We ran DFT-HSE06 on BeZnSn2As4 (I-42m) and found that its calculated band gap is 0.80 eV.
We ran r²SCAN+U+rVV10 shifted to the HSE06 gap on MnPO3F·2H2O (P-1) and found that its energy at which direct absorption first reaches 1 per micrometre is 6.47 eV, its calculated energy difference ΔE (absorption onset minus band gap) is 1.09 eV, its energy at which direct absorption first reaches 10 per micrometre is 8.31 eV, its direct optical absorption coefficient α at λ = 589 nm is 0.00 per μm and its ideal solar cell efficiency η (thickness L = 0.5 μm, direct absorption) is 0.0 %.
When La2Cu3Zn (Fmmm) is calculated with DFT-r2SCAN, the nearest-neighbour Cu–Cu distance is 2.51 Å, the minimum Cu–Zn interatomic distance is 2.51 Å and the minimum La–Cu interatomic distance is 3.14 Å.
When OsCl3 (R-3m) is calculated with r²SCAN+rVV10, the electron occupation of the 5d subshell per osmium atom is 6.3, the centroid of the occupied Os 5d PDOS (E_VBM = 0) is -3.91 eV, the electron occupation of the 3p subshell per chlorine atom is 5.3 and the centroid of the occupied Cl 3p PDOS (E_VBM = 0) is -3.93 eV.
When CaY2O2 (I4/mmm) is calculated with r²SCAN+rVV10 (remark: metallic, and in good metals electrons carry most of the heat), the Pugh's ductility index (B/G) is 1.72, the vl is 4.94 km/s, the transverse acoustic velocity is 2.83 km/s, the Debye-averaged speed of sound is 3.14 km/s, the Debye temp. is 315 K and the lower limit of lattice thermal conductivity is 0.67 W/(m·K).
We ran r²SCAN+rVV10 shifted to the HSE06 gap on Rb2TaTe3 (P-1) and found that its real part of the refractive index at 589 nm with the electric field 27° off the a axis is 2.38, its 589 nm refractive index along an indicatrix axis inclined at 33° to b is 2.49 and its refractive index n for 589 nm light polarised at 49° to the c axis is 2.73.
When anti-CdI2-type Ti2O (P-3m1) is calculated with DFT-r2SCAN, the plasma frequency ωp is 3.79 eV, the Fermi-surface rms average of vF is 4.64 ×10⁵ m/s, the bulk resistivity × electron mean free path is 16.3 ×10⁻¹⁶ Ω m², the plasma frequency along the direction where it is lowest is 3.19 eV, the largest principal plasma frequency is 4.76 eV and the ρλ along the most favorable axis is 11.4 ×10⁻¹⁶ Ω m².
We ran DFT-r2SCAN on Rb2PaSi3O9 (P63/m) and found that its E_f is -3.06 eV atom⁻¹.
We ran DFT-r2SCAN on Ta2WBe2 (P4/mbm) and found that its L* (CIELAB colour) is 74, its CIELAB a* is 4, its b* (CIELAB color) is -1 and its metric chroma C*ab is 4.
We ran r²SCAN+rVV10 shifted to the HSE06 gap on Rb2HfI2Cl4 (I4/mmm) and found that its energy at which direct absorption first reaches 1 per micrometre is 4.18 eV, its calculated energy difference ΔE (absorption onset minus band gap) is 0.11 eV, its energy at which direct absorption first reaches 10 per micrometre is 4.34 eV, its direct optical absorption coefficient α at λ = 589 nm is 0.00 per μm and its ideal solar cell efficiency η (thickness L = 0.5 μm, direct absorption) is 0.0 %.
When ScFeRhIr (F-43m) is calculated with DFT-r2SCAN, the E_f is -0.60 eV atom⁻¹.
We ran DFT-r2SCAN on Sc2Si (P4/nmm) and found that its imaginary part of the interband dielectric function at 3 eV is 10 and its imaginary part of the interband dielectric function at 5 eV is 9.0.